- Ni2GeSi (space group Pmn21), -1.5% uniaxial strain along [100]: GGA-PBE density of states within about 0.2 eV of the Fermi level 0.287 states/eV per atom, energy relative to the unstrained cell 0.748 meV/atom, uniaxial stress, positive in tension -0.823 GPa
- Ba2IrO4 (space group I4/mmm), under uniaxial strain of +3% in the [100] direction: GGA-PBE volume 15.8 Å³ per atom